DFT results

compound & symmetry & system & functional & remark & result \\
\hline
MnIrCoGe & F-43m & at p = 6 GPa & PET-OMat-S (machine-learned potential) & without LO-TO splitting & top zone-centre optical mode 254 1/cm \\
ZrTiMoPd & F-43m & - & r2SCAN+D3(BJ)-ATM & - & average DOS within approximately ±0.2 eV of the Fermi level 0.441 states/eV per atom; average band velocity magnitude at E$_F$ 3.825 10⁵ m/s; Drude ħω_p (rms average over x, y and z) 3.388 eV; directionally averaged resistivity–mean free path product 19.21 10⁻¹⁶ Ω m² \\
CdHg$_5$Te$_6$ & P3m1 & under uniaxial strain of +0.8% in the [0001] direction & CHGNet 0.3.0 (machine-learned potential) & - & cell volume per atom 37 Å^3/atom \\
Ag$_2$ZnSiO$_4$ & I-4 & - & MGGAC & - & effective mass of electrons 0.34 m₀ \\
NaAgC$_2$ & P4/mmm & - & r²SCAN & - & lattice parameter a 3.719 Å; cell length c 5.311 Å; density 3.501 g/cm3; mean nearest-neighbour distance 1.804 Å; average distance between Ag and its 2 nearest neighbours 2.036 Å \\
BaAu2Sn2 & P21/m & - & optB86b-vdW & doubtful: it includes the strain energy of another functional's geometry & E$_f$ -0.6 eV per atom \\
FeAsS & P21/c & at 3 GPa & PET-OMAD-S (machine-learned potential) & without LO-TO splitting & top zone-centre optical mode 474 1/cm \\
Y$_2$Sc$_2$Se$_3$S & Pm & - & HISS & - & cell volume per atom 21 Å^3/atom \\
CaB$_2$SiO$_6$ & R-3 & (11-20) in-plane biaxial strain of +1% & HSE & - & calculated E$_{gap}$ 7.8 eV \\
KLuO2 & P63/mmc & - & r²SCAN & - & cell volume per atom 15 Å^3/atom \\
W$_3$Te$_4$S$_2$ & P1 & - & MACE-MPA-0 (machine-learned potential) & doubtful: it includes the strain energy of another functional's geometry & formation energy referenced to the R3m phases of WS$_2$ and WTe$_2$ 64.72 meV per atom \\
Ti2Co & I4/mcm & - & GGA-PBEsol & without LO-TO splitting & top zone-centre optical mode 296 1/cm \\